First-principles data

- Ta₈Ge in No. 148: DFT (r2SCAN) formation energy -0.03 eV per atom
- vertical MoTeS/PtSeTe heterostructure of monolayers: r²SCAN+rVV10 with HSE06 band edges (remark: unreliable, as it has next to no gap) electron barrier from the lower sheet into the upper -0.840 eV
- KI(110) grown on IrF₃(101̄4), coincidence cell 2: r²SCAN+rVV10 with HSE06 band edges valence offset (film less substrate) -0.523 eV, conduction offset (film less substrate) 0.958 eV
- hexagonal CdSe(0001)B/Ca₂AsI(0001) interface, coincidence cell 2: r²SCAN+rVV10 work of separation 0.300 J/m², shortest distance across 3.07 Å, interface dipole 0.859 eV